Computed values

formula & space group & case & functional & remark & result \\
\hline
monoclinic CsLi3TiS4 & P21/m & - & HSEsol & - & formation energy -1.5 eV per atom \\
orthorhombic Cu2Mg2O3 & Pmm2 & - & DFT (r2SCAN) & - & volume 10 Å³ per atom \\
Fe5Pt2 & R-3m & double counting: fixed, bands: r2scan, kelvin: 600 & r2SCAN+DMFT at 600 K with a fixed double counting, paramagnetic & - & energy gap from paramagnetic DMFT 0.0 eV; max. long-lived local moment mz (DMFT, PM phase) 2.50 μ_B; largest instantaneous local magnetic moment along one axis from DMFT 2.74 μ_B \\
monoclinic La2SiO4 & P21/c & - & DFT (r2SCAN) & - & formation energy -3.1 eV per atom \\
monoclinic iron(II) oxide & P21/c & - & a test of r2SCAN+U's magnetic order (no splitting calculated) & not an altermagnet & average altermagnetic spin splitting (HSE06) 0.000 eV \\
monoclinic PbBeF6 & P21/m & - & DFT (r2SCAN) & - & weight fraction released as F2 in the first step 5.8 % \\
(11-20) rhombohedral ZnWN2 surface & R3m & - & DFT (r2SCAN) & - & work function Φ 4.2 eV \\
La4Fe3ZnSi4 & P-42m & - & DFT (r2SCAN) & the magnetic order is undecided & magnetic moment per atom 0.1 μB/atom \\
monoclinic Hg2ZnS3 & Cc & - & r2SCAN+rVV10 & - & magnetic moment per atom 0.0 μB/atom \\
rhombohedral ordered Cs0.6Rb0.4Au & R-3m & - & DFT (r2SCAN) & - & formation energy -0.3 eV per atom \\
Sr2GaSnN3 & Pnma & - & DFT (r2SCAN) & - & magnetic moment per atom 0.0 μB/atom \\
monoclinic Sc2VN3 & C2/m & - & DFT (r2SCAN) & - & maximum magnetic moment on an individual atom 1.20 μ_B; magnetization 0.00 T; modulus of the electron spin polarization P(EF) 0.00 %; lowest energy among non-FM spin configurations, referenced to FM -96 meV per magnetic atom \\